Computed values

tetragonal KClO<sub>4</sub> [No. 88]
functional: DFT-HSE06
calculated least direct gap: 7.57 eV
experiment: KClO4 (Pnma): band gap 6.0 eV (approximate value)

tetragonal CaSiP<sub>2</sub> [No. 122]
functional: DFT-HSE06
calculated least direct gap: 2.28 eV
density: 2.50 g/cm³
energy above competing phases: 28 meV/atom

tetragonal Li<sub>4</sub>AgI<sub>5</sub> [No. 82]
functional: HSEsol
calculated least direct gap: 4.50 eV
density: 3.99 g/cm³
energy above competing phases: 1 meV/atom

tetragonal NaTlS<sub>2</sub> [No. 140]
functional: DFT-r2SCAN
calculated least direct gap: 1.60 eV

tetragonal LiFeCr<sub>2</sub>O<sub>8</sub> [No. 81]
functional: PBE0
calculated least direct gap: 4.68 eV
density: 1.90 g/cm³

trigonal K<sub>2</sub>Ga<sub>2</sub>O(BO<sub>3</sub>)<sub>2</sub> [No. 150]
functional: DFT-HSE06
calculated least direct gap: 5.66 eV
density: 3.11 g/cm³
energy above competing phases: -22 meV/atom

trigonal CaZn<sub>2</sub>P<sub>2</sub> [No. 164]
functional: DFT-HSE06
calculated least direct gap: 1.96 eV

monoclinic TlAg<sub>2</sub>CuTe<sub>2</sub> [No. 12]
functional: DFT-HSE06
calculated least direct gap: 0.70 eV

orthorhombic TlCuMn<sub>2</sub>Te<sub>3</sub> [No. 38]
functional: r2SCAN+rVV10
calculated least direct gap: 0.93 eV

brucite Mg(OH)<sub>2</sub>
functional: DFT-HSE06
calculated least direct gap: 6.28 eV

trigonal Y<sub>2</sub>CF<sub>2</sub> [No. 164]
functional: DFT-HSE06
calculated least direct gap: 2.14 eV

tetragonal Ba<sub>3</sub>Tm<sub>2</sub>S<sub>6</sub> [No. 139]
functional: DFT-HSE06
remark: 4f levels left out
calculated least direct gap: 2.46 eV

rhombohedral K<sub>3</sub>Cu<sub>3</sub>P<sub>2</sub> [No. 166]
functional: DFT-r2SCAN
calculated least direct gap: 1.55 eV

RbF2 [I4/mmm]
functional: PBE0
calculated least direct gap: 5.32 eV
density: 3.36 g/cm³
energy above competing phases: -42 meV/atom

trigonal CsRu(PO<sub>4</sub>)<sub>2</sub> [No. 147]
functional: DFT-r2SCAN
calculated least direct gap: 1.04 eV

anatase HfO<sub>2</sub>
functional: DFT-HSE06
calculated least direct gap: 6.39 eV
experiment: HfO2 (phase not stated): smallest direct gap 5.9 eV